Computed values

[MoO2(C6H5O)(OH)(H2O)2] in water, distorted octahedral, singlet, ligand bound by 1 phenolic O; ligand, in any protonation state: phenolate; B3LYP-D4/C-PCM with no outer waters; bond length from Mo to the ligand's phenolic O: 1.933 Å; bond length from Mo to oxo: 1.709 Å; bond length from Mo to hydroxide: 1.931 Å; shortest bond length from Mo to water: 2.373 Å; longest bond length from Mo to water: 2.383 Å